First-principles data

PBEsol run on Ga₂AlN₂As (space group No. 8) finished: average distance from the As site to its 4 nearest neighbors = 2.382 Å